| compound | space group | case | method | result |
|---|---|---|---|---|
| orthorhombic Ni$_{5}$PdFe$_{2}$ | Pbam | under biaxial strain of +1% in the (001) plane | N12 | density of states within about 0.4 eV of the Fermi level 0.989 states/eV per atom; spin polarisation near the Fermi level -67.83 %; largest spin moment on one atom 2.825 μB |
| orthorhombic Bi$_{3}$Sn$_{2}$Au$_{6}$Sb | Amm2 | +1.6% [001] uniaxial strain | HSE12 | density of states within about 0.4 eV of the Fermi level 0.341 states/eV per atom |
| NbTa5Mo6 | Immm | at 6 GPa | PBEsol | density of states within about 0.4 eV of the Fermi level 0.676 states/eV per atom |
| hexagonal In$_{4}$CoNi$_{7}$ | P$\bar{6}$m2 | - | r2SCAN | density of states within about 0.4 eV of the Fermi level 0.791 states/eV per atom; spin polarisation near the Fermi level -19.64 %; largest spin moment on one atom 1.574 μB |